Computed values

## Ga2Te5 (I4/m), uniaxial ε_[100] = +3%, ε_⊥ = 0
HSE06 results
electron band mass: 0.21 mₑ